Computed values

tetragonal Ba$_{2}$Pt$_{4}$CuSn$_{3}$ in P$\bar{4}$m2
functional: DFT-r2SCAN
electrons per atom (filled shells, Sn 5s): 1.6
band centre from the Fermi level (filled shells, Sn 5s): -7.63 eV
electrons per atom (filled shells, Sn 5p): 2.9
band centre from the Fermi level (filled shells, Sn 5p): -3.22 eV

rhombohedral K$_{4}$NdAc$_{3}$S$_{8}$ in R$\bar{3}$m
functional: r2SCAN+rVV10
electrons per atom (filled shells, S 3p): 4.9
band centre from the valence band top (filled shells, S 3p): -0.89 eV

monoclinic Ba$_{2}$PtIn in Cm
functional: r2SCAN+rVV10
electrons per atom (filled shells, In 5p): 2.6
band centre from the Fermi level (filled shells, In 5p): -2.06 eV

monoclinic BaTi$_{3}$(BO$_{3}$)$_{4}$ in C2
functional: r2SCAN+U
electrons per atom (filled shells, O 2p): 4.9
band centre from the valence band top (filled shells, O 2p): -5.33 eV

Cs2RbHg2F7 in I4/mmm
functional: DFT-r2SCAN
electrons per atom (filled shells, F 2p): 5.8
band centre from the valence band top (filled shells, F 2p): -2.57 eV

monoclinic C$_{7}$H$_{5}$BrO$_{2}$ in P2$_{1}$/c
functional: r2SCAN+rVV10
electrons per atom (filled shells, Br 4p): 5.0
band centre from the valence band top (filled shells, Br 4p): -1.86 eV

Sr2Pb2ErCu3O8 in P4/mmm
functional: r2SCAN+U
electrons per atom (filled shells, Cu 3d): 9.3
band centre from the valence band top (filled shells, Cu 3d): -3.56 eV
electrons per atom (filled shells, O 2p): 5.1
band centre from the valence band top (filled shells, O 2p): -2.92 eV

Sc5Co2 in C2/c
functional: DFT-r2SCAN
electrons per atom (filled shells, Sc 3d): 1.9
band centre from the Fermi level (filled shells, Sc 3d): -1.46 eV
electrons per atom (filled shells, Co 3d): 8.0
band centre from the Fermi level (filled shells, Co 3d): -1.71 eV

RbSeO2Cl in P21/m
functional: DFT-r2SCAN
electrons per atom (filled shells, Rb 4p): 6.0
band centre from the valence band top (filled shells, Rb 4p): -8.67 eV
electrons per atom (filled shells, Se 4p): 2.3
band centre from the valence band top (filled shells, Se 4p): -4.56 eV
electrons per atom (filled shells, Cl 3p): 5.5
band centre from the valence band top (filled shells, Cl 3p): -1.63 eV

hexagonal SrZnSi in P6$_{3}$/mmc
functional: DFT-r2SCAN
electrons per atom (filled shells, Zn 3d): 10
band centre from the Fermi level (filled shells, Zn 3d): -7.47 eV
electrons per atom (filled shells, Si 3p): 4.2
band centre from the Fermi level (filled shells, Si 3p): -1.97 eV

monoclinic Y$_{6}$C$_{3}$SeS$_{2}$ in C2/m
functional: DFT-r2SCAN
electrons per atom (filled shells, Y 4d): 1.8
electrons per atom (filled shells, C 2p): 3.4
band centre from the valence band top (filled shells, C 2p): -1.01 eV
electrons per atom (filled shells, Se 4p): 4.7
band centre from the valence band top (filled shells, Se 4p): -3.39 eV
electrons per atom (filled shells, S 3p): 4.8

rhombohedral Rb$_{4}$YNp$_{3}$S$_{8}$ in R$\bar{3}$m
functional: r2SCAN+rVV10
electrons per atom (filled shells, Rb 4p): 6.0
band centre from the valence band top (filled shells, Rb 4p): -11.97 eV
electrons per atom (filled shells, Y 4d): 1.7
electrons per atom (filled shells, Np 6d): 1.9
electrons per atom (filled shells, Np 5f): 4.2
band centre from the valence band top (filled shells, Np 5f): -0.68 eV

orthorhombic Zr$_{3}$NiPt$_{2}$Ga$_{2}$Al in Amm2
functional: DFT-r2SCAN
electrons per atom (filled shells, Zr 4d): 3.0
band centre from the Fermi level (filled shells, Zr 4d): -2.85 eV
electrons per atom (filled shells, Ni 3d): 8.8
band centre from the Fermi level (filled shells, Ni 3d): -2.42 eV
electrons per atom (filled shells, Pt 5d): 8.8
band centre from the Fermi level (filled shells, Pt 5d): -4.35 eV

NbCo4Ru in F-43m
functional: DFT-r2SCAN
electrons per atom (filled shells, Nb 4d): 4.4
band centre from the Fermi level (filled shells, Nb 4d): -2.81 eV
electrons per atom (filled shells, Co 3d): 7.7
band centre from the Fermi level (filled shells, Co 3d): -3.05 eV
electrons per atom (filled shells, Ru 4d): 7.4
band centre from the Fermi level (filled shells, Ru 4d): -2.59 eV

tetragonal Ti$_{5}$NbSn$_{2}$ in P$\bar{4}$m2
functional: DFT-r2SCAN
electrons per atom (filled shells, Sn 5p): 3.3
band centre from the Fermi level (filled shells, Sn 5p): -3.07 eV

rhombohedral Ca$_{2}$RhAg$_{3}$ in R$\bar{3}$m
functional: DFT-r2SCAN
electrons per atom (filled shells, Rh 4d): 8.9
band centre from the Fermi level (filled shells, Rh 4d): -1.56 eV
electrons per atom (filled shells, Ag 4d): 9.9
band centre from the Fermi level (filled shells, Ag 4d): -5.08 eV